{"formula": "Ti2RuNiAl2", "sg": "P-6m2", "xc": "HSE06 hybrid DFT", "near-Fermi-level density of states (DOS, window half-width ≈ 0.2 eV) [states/eV per atom]": 0.469}
{"formula": "Cs2Ag2ZrS4", "sg": "C222", "xc": "DFT (PBEsol)", "aggregate shear-wave velocity VS [km/s]": 1.833, "Debye temperature from elastic constants [K]": 200.0}
{"formula": "ordered Cs0.5Rb0.5Au", "sg": "P4/mmm", "xc": "DFT-LDA", "volume per atom [Å^3/atom]": 31.6}
{"formula": "RuRh5", "sg": "Cmmm", "xc": "DFT-LDA", "remark": "doubtful: it includes the strain energy of another functional's geometry", "heat of formation [eV/atom]": 0.02}
{"formula": "MoNiGa", "sg": "I4mm", "xc": "r2SCAN meta-GGA", "volumetric mass density [g cm⁻³]": 9.413, "mean nearest-neighbour distance [angstrom]": 2.512, "a-axis length [angstrom]": 2.771, "c-axis lattice parameter [angstrom]": 10.31, "average Mo-site bond length (14 nearest neighbors) [angstrom]": 2.798}
{"formula": "In2GaAlAs3P", "sg": "Cm", "xc": "HSE06 hybrid DFT", "volume per atom [Å^3/atom]": 24.9}
{"formula": "VNb2", "sg": "Cmmm", "xc": "DFT (PBEsol)", "remark": "without LO-TO splitting", "highest phonon wavenumber at q = 0 (without LO–TO splitting) [cm^-1]": 240}
{"formula": "HfIrAg2", "sg": "P4/mmm", "xc": "r2SCAN meta-GGA", "volume per atom [Å^3/atom]": 17.2}